Simulation summary

PBEsol on r2SCAN+rVV10 geometries gives an M-phase (P21/c) ZrO2 (-111) film with 6 layers of metal ions and vacuum on both sides (unpassivated, 1 Hf on Zr sites per 44 Å² surface cell, dopants in the subsurface cation layer) (remark: the same calculation in r2SCAN+rVV10 missed its lab check) a segregation energy from the film's middle (negative if favorable) of -0.002 eV per Hf.